DFT results

[HSE06] orthorhombic CuMnZrS₄ in Imma, sulfur-site tellurium (TeS) (next to 1 Cu, 1 Mn and 2 Zr), 1 of 16 replaced: near-Fermi-level density of states (DOS, window half-width ≈ 0.4 eV) = 0.211 states/eV per atom, spin polarisation near the Fermi level = 89.20 %, cell spin magnetic moment = 16 μ_B, maximum spin magnetic moment on a single atom = 4.317 μ_B
[HSE06] orthorhombic Ba₂TiRuO₆ in Cmmm, barium-site potassium (KBa), 1 of 6 replaced (remark: doubtful: the cells may be in different spin or electronic states, so their differences needn't come from the stated change): near-Fermi-level density of states (DOS, window half-width ≈ 0.4 eV) = 0.053 states/eV per atom
[HSE06] tetragonal CoAl₅ in I4/mcm, neutral antisite cobalt on the aluminum sublattice (CoAl) (9-fold site), 24-atom simulation cell: near-Fermi-level density of states (DOS, window half-width ≈ 0.4 eV) = 0.287 states/eV per atom
[HSE06+D3(BJ)] triclinic TaW₂MoS₈ in P1, neutral antisite sulfur on the tungsten sublattice (SW) (site 1 of 2), 24-atom simulation cell: near-Fermi-level density of states (DOS, window half-width ≈ 0.4 eV) = 0.106 states/eV per atom
[BEEF-vdW] cubic Sr₄Zn in Pm-3m, zinc-site gallium (GaZn), 1 of 8 replaced: near-Fermi-level density of states (DOS, window half-width ≈ 0.4 eV) = 1.341 states/eV per atom
[r2SCAN] tetragonal Mg₈Ga₂SnPb in I4/mmm: near-Fermi-level density of states (DOS, window half-width ≈ 0.4 eV) = 0.328 states/eV per atom, Voigt–Reuss–Hill shear modulus = 28.09 GPa, Hill-averaged Young's modulus = 69.74 GPa, mixing enthalpy with respect to P4/mmm Mg₄GaSn and P4/mmm Mg₄GaPb = 0.197 meV atom⁻¹, Poisson's ratio ν_H in the Hill approximation = 0.241, aggregate compressional wave velocity V_P = 4.668 km s⁻¹
[SOGGA] rhombohedral Sc₈C₃O in R-3m: near-Fermi-level density of states (DOS, window half-width ≈ 0.4 eV) = 0.712 states/eV per atom
[rSCAN] cubic Pd₃Sb₂S₂ in I2₁3: near-Fermi-level density of states (DOS, window half-width ≈ 0.4 eV) = 0.269 states/eV per atom
[PBEsol] InAl5N3P3 in P3m1, O substituting for N (site 1 of 3), 1 in 12: near-Fermi-level density of states (DOS, window half-width ≈ 0.4 eV) = 0.143 states/eV per atom
[PBEsol] trigonal Ti₄Cr₂C₃N₃ in P3m1, neutral antisite titanium on the chromium sublattice (TiCr) (next to 3 C and 3 N), 48-atom simulation cell: near-Fermi-level density of states (DOS, window half-width ≈ 0.4 eV) = 0.366 states/eV per atom, spin polarisation near the Fermi level = 16.65 %, cell spin magnetic moment = 13.95 μ_B, maximum spin magnetic moment on a single atom = 2.005 μ_B
[r²SCAN+SOC] monoclinic La₆Sc₃CoPt₅ in Pm, middle dopant–dopant configuration: near-Fermi-level density of states (DOS, window half-width ≈ 0.4 eV) = 0.911 states/eV per atom
[BEEF-vdW] orthorhombic Pt₃B in P222₁: near-Fermi-level density of states (DOS, window half-width ≈ 0.4 eV) = 0.468 states/eV per atom